Simulation summary

r²SCAN gives O on P's site at the P core of the 30° Shockley partial in GaP (F-43m) (Burgers vector 1/6⟨112⟩, line along ⟨110⟩, glide plane (111), core structure: glide set, with its core atoms paired along the line, one defect per 15.4 Å of line) a distance from O to its nearest atom (at the core, charge -1) of 1.95 Å, a Löwdin charge of O (at the core, charge -1) of -0.68 e, a distance of its best site from the core's centre (charge -1) of 0.9 Å and an excess Voronoi volume of its best site in the clean core (charge -1) of 0.5 %. r²SCAN predicts that O on As's site at the As core of the perfect 60° dislocation in cubic gallium arsenide (F4̄3m, cubic) (Burgers vector 1/2⟨110⟩, line along ⟨110⟩, glide plane (111), core structure: glide set, with a 5/7 ring and a single period, one defect per 16.0 Å of line) has a distance from O to its nearest atom (at the core, charge +1) of 1.93 Å, a Löwdin charge of O (at the core, charge +1) of -0.68 e, a distance of its best site from the core's centre (charge +1) of 2.2 Å and an excess Voronoi volume of its best site in the clean core (charge +1) of -3.2 %.